[DFT (PBEsol)] perovskite KMgF3 [Pm-3m] (remark: doubtful): hole effective mass (harmonic mean over directions) = 2.455 mₑ
[DFT (PBE)] Y2InN3 [P-3m1] (remark: doubtful): hole effective mass (harmonic mean over directions) = 0.568 mₑ
[DFT (PBEsol)] BeWO4 [F-43m] (remark: doubtful): hole effective mass (harmonic mean over directions) = 2.242 mₑ
[DFT (PBE)] ZnO [F-43m], uniaxially strained by -1.2% along [110]: hole effective mass (harmonic mean over directions) = 0.344 mₑ, energy difference ΔE with respect to the unstrained lattice = 0.652 meV per atom, uniaxial stress (tension positive) = -1.341 GPa [measured: unstrained ZnO (wurtzite, P63mc): hole mass = 0.59 m_e]
[LAK] Al3AsSb2 [P3m1], -1.5% uniaxial strain along [0001]: hole effective mass (harmonic mean over directions) = 0.222 mₑ, energy difference ΔE with respect to the unstrained lattice = 2.269 meV per atom, uniaxial stress (tension positive) = -1.704 GPa
[SCAN] InAl2PAs2 [P3m1]: hole effective mass (harmonic mean over directions) = 0.230 mₑ
[DFT-LDA] HfSiC2 [R3m], at the lattice parameters of TiSiC2: hole effective mass (harmonic mean over directions) = 0.973 mₑ
[r2SCAN meta-GGA] CsNaS [P4/nmm]: hole effective mass (harmonic mean over directions) = 1.312 mₑ
[DFT (PBE)] CaMg2As2 [P-3m1]: hole effective mass (harmonic mean over directions) = 0.237 mₑ
[revPBE] B2NP [P3m1]: hole effective mass (harmonic mean over directions) = 0.327 mₑ
[revPBE+D3(BJ)] rutile SnO2, under biaxial strain of -1.5% in the (001) plane: hole effective mass (harmonic mean over directions) = 1.480 mₑ, energy difference ΔE with respect to the unstrained lattice = 4.755 meV per atom, mean biaxial stress (tension positive) = -4.027 GPa
[DFT-LDA] ordered Mg0.5Zn0.5O [R-3m]: hole effective mass (harmonic mean over directions) = 1.056 mₑ